DFT results

crystal, space group, method, stiffness matrix element C44 [GPa], stiffness matrix element C55 [GPa], stiffness matrix element C66 [GPa], stiffness matrix element C15 [GPa], stiffness matrix element C25 [GPa], stiffness matrix element C35 [GPa]
FePtCu, P21/m, DFT (r2SCAN), 45.2, 72.7, 29.0, -2.2, 9.5, -0.4
lanthanum bismuth telluride (La6Bi5Te), C2/m, r2SCAN+rVV10, 47.1, 46.8, 32.9, -19.5, 19.7, 0.1